Simulation summary

| Formula | Space group | System | experiment | Theory | Result |
|---|---|---|---|---|---|
| In2O3 | Pbca | +2.25% shear strain between [100] and [001] | unstrained In2O3 (bixbyite, Ia-3): band gap = 2.9 eV (direct) | PBE0 | computed E_g (direct) 3.344 eV |
| Ga2TeS | R-3m | - | - | vdW-DF-cx | DOS(E_F) 0.443 states/eV per atom; mean Fermi velocity ⟨v_F⟩ 9.087 10⁵ m/s |